DFT results

PBEsol+SOC predicts that tetragonal UPdSb2 [P4/nmm, tetragonal] ((001) plane strained biaxially by +1%) has a magnetic moment of 0.00 μB/atom.
HSE06 gives tetragonal WFePt6 [P4/mmm, tetragonal] a magnetic moment of 0.03 μB/atom.
optB88-vdW predicts that cubic TiNbMn4 [F-43m, cubic] has a magnetic moment of 0.45 μB/atom.
PBEsol gives FeCo3Pd [P-1] (P-1 order with 75% unlike pairs) a magnetic moment of 1.59 μB/atom.